Simulation summary

r²SCAN shifted to the HSE06 gap run on Ba4Sm2Cu2O9 [P-4n2] (remark: 4f levels left out) finished: threshold energy for direct absorption of 1 per micrometer = 3.64 eV, calculated absorption onset energy minus bandgap = 0.00 eV, threshold energy for direct absorption of 10 per micrometer = 3.65 eV, absorption coefficient at 589 nm from direct transitions = 0.00 per μm, photovoltaic efficiency limit of a 0.5 μm film from direct optical transitions = 0.8 %
r2SCAN run on AlVTi2C [P4/mmm] finished: absorptive part of the interband relative permittivity at 0.5 eV = 45, absorptive part of the interband relative permittivity at 0.75 eV = 29, absorptive part of the interband relative permittivity at 1 eV = 28, absorptive part of the interband relative permittivity at 1.25 eV = 24, absorptive part of the interband relative permittivity at 1.5 eV = 21, absorptive part of the interband relative permittivity at 2 eV = 21
r²SCAN+rVV10 run on Bi2K2SeS3 [P1] finished: average net Bader charge per K atom = 0.81 e, average net Bader charge per Bi atom = 1.22 e, average net Bader charge per Se atom = -0.95 e, average net Bader charge per S atom = -1.03 e
r2SCAN run on Y11Lu5O24 [P1] finished: Lu–O nearest-neighbor distance = 2.20 Å, Y–O nearest-neighbor distance = 2.23 Å